Calculated properties

formula & space group & functional & mean electron mass [m_e] \\
\hline
NaNpSn2Cl8 & P-1 & r2SCAN+rVV10 & 44.00 \\
BaAg$_6$F$_{12}$ & #166 & DFT-r2SCAN & 1.80 \\
CsAcSeS & #160 & r2SCAN+rVV10 & 0.59 \\
CaSeO$_3$·6H$_2$O & #146 & r2SCAN+rVV10 & 3.40 \\
Rb$_3$AgPu$_2$O$_9$ & #164 & DFT-r2SCAN & 4.40 \\
YScI$_6$ & #5 & r2SCAN+rVV10 & 1.80 \\
NaLaFeWO$_6$ & #4 & r2SCAN+U & 13.00 \\
Rb2CeScSe4 & P2/m & r2SCAN+rVV10 & 0.83 \\
CsCuCl$_2$F & #69 & r2SCAN+rVV10 & 0.86 \\
BaCaAl4O8 & P-31m & DFT-r2SCAN & 0.42 \\
LiGdOSe & #129 & DFT-r2SCAN & 1.40 \\
CaMgAsBr & #166 & r2SCAN+rVV10 & 0.45 \\
Cu$_2$HgO & #141 & DFT-r2SCAN & 0.51 \\
MnPtTeO$_6$ & #163 & r2SCAN+U & 1.60 \\
ZnGe$_2$VO$_6$ & #14 & r2SCAN+U & 0.43 \\
SrLaMgTaO$_6$ & #216 & DFT-r2SCAN & 6.70 \\
Li$_{14}$Mn$_2$Se$_9$ & #147 & DFT-r2SCAN & 1.10 \\
Li$_2$HfZrRh$_2$Ge$_2$ & #115 & DFT-r2SCAN & 1.70 \\
cesium tetrabromogallate & #62 & r2SCAN+rVV10 & 0.61 \\
K$_2$ZrTeO$_6$ & #225 & DFT-r2SCAN & 0.42 \\
Rb2TiCl4 & I4/mmm & r2SCAN+U+rVV10 & 4.60 \\
Ca$_2$MgMoN$_4$ & #31 & DFT-r2SCAN & 2.20 \\
CaScGaS$_4$ & #74 & DFT-r2SCAN & 0.28 \\
K2CeMgTe4 & P2/m & r2SCAN+rVV10 & 47.00 \\